A Vac(Sn)⁰ center in A15 Zr3Sn (supercell of 32 atoms, under tin-rich conditions) was studied in PET-OMat-S (machine-learned potential), where its defect formation energy equals 3.9 eV.
Within r2SCAN, a Vac(Si)⁰ center (site 1 of 3) in ordered Ge1.5Si1.5C in P3m1 (vs. pure elements, 32 atoms/cell) is found to have a defect formation energy of 2.4 eV.
Within PET-OMat-S (machine-learned potential), a Vac(In)⁰ center (site 2 of 2) in In2AlN3 in P3m1 (vs. pure elements, 24 atoms/cell) is found to have a defect formation energy of 5.6 eV.
A neutral N vacancy in Mg3ZnN in R-3m (40-atom cell, from the pure elements) was studied in PBE (remark: doubtful), where its defect formation energy equals 1.2 eV.